{"compound": "CuAsTe(011) surface", "space_group": "#62", "method": "r2SCAN+rVV10", "surface formation energy [J m-2]": 0.50}
{"compound": "BeZnMgTe₃(110) surface", "space_group": "#9", "method": "r2SCAN+rVV10", "surface formation energy [J m-2]": 0.42}
{"compound": "GaFe₉(121) surface", "space_group": "#83", "method": "r²SCAN", "surface formation energy [J m-2]": 2.32}
{"compound": "SrTa₂O₆ (strontium metatantalate)", "space_group": "#155", "system": "(01-15)-oriented surface", "method": "r²SCAN", "surface formation energy [J m-2]": 1.04}
{"compound": "Sn₃Se₄(0001) surface", "space_group": "#166", "method": "r2SCAN+rVV10", "surface formation energy [J m-2]": 0.17}
{"compound": "sudburyite (palladium antimonide)", "system": "(10-10)-oriented surface", "method": "r2SCAN+rVV10", "surface formation energy [J m-2]": 0.98}
{"compound": "Cu₂Ag₂Te₃I₂(01-11) surface", "space_group": "#164", "method": "r2SCAN+rVV10", "remark": "perhaps lowered by a distortion", "surface formation energy [J m-2]": 0.15}
{"compound": "TiZr₂Si₂(111) surface", "space_group": "#127", "method": "r²SCAN", "surface formation energy [J m-2]": 2.13}
{"compound": "VTaO₄(011) surface", "space_group": "#18", "method": "r2SCAN+rVV10", "surface formation energy [J m-2]": 1.31}
{"compound": "NiGeSe(100) surface", "space_group": "#29", "system": "no spin", "method": "r²SCAN", "surface formation energy [J m-2]": 0.79}
{"compound": "CaCuP", "space_group": "P63/mmc", "system": "(0001) surface", "method": "r²SCAN", "surface formation energy [J m-2]": 1.23}
{"compound": "α-Sn₂Pd(110) surface", "method": "r²SCAN", "surface formation energy [J m-2]": 0.63}
{"compound": "Al₂CuMg(112) surface", "space_group": "#63", "method": "r²SCAN", "surface formation energy [J m-2]": 1.14}
{"compound": "Pt9Al", "space_group": "P-62m", "system": "(0001) surface", "method": "PBEsol", "surface formation energy [J m-2]": 1.65}
{"compound": "AlCoO₃(102) surface", "space_group": "#33", "system": "no spin", "method": "r²SCAN", "remark": "may be polar", "surface formation energy [J m-2]": 2.61}
{"compound": "Mg₃AgTlTe₅(010) surface", "space_group": "#1", "method": "r2SCAN+rVV10", "surface formation energy [J m-2]": 0.46}
{"compound": "InAuHf(331) surface", "space_group": "#216", "method": "r²SCAN", "remark": "may be polar", "surface formation energy [J m-2]": 1.69}
{"compound": "Pt₆IrNbB(102) surface", "space_group": "#124", "method": "r2SCAN+rVV10", "surface formation energy [J m-2]": 1.68}
{"compound": "CaYAlO₄ (CALYO)", "space_group": "#107", "system": "(001)-oriented surface", "method": "r²SCAN", "remark": "may be polar", "surface formation energy [J m-2]": 1.59}
{"compound": "V₆KSi₈O₂₄(001) surface", "space_group": "#12", "method": "r²SCAN", "surface formation energy [J m-2]": 0.03}
{"compound": "VLaC₂(001) surface", "space_group": "#62", "method": "r²SCAN", "surface formation energy [J m-2]": 1.07}
{"compound": "La32NTe23", "space_group": "I-4", "system": "(121) surface", "method": "r2SCAN+rVV10", "surface formation energy [J m-2]": 0.90}
{"compound": "Na₇O₆P(100) surface", "space_group": "#33", "method": "r²SCAN", "surface formation energy [J m-2]": 0.44}
{"compound": "Y3Cu2Al9", "space_group": "Immm", "system": "(010) surface", "method": "r²SCAN", "surface formation energy [J m-2]": 1.42}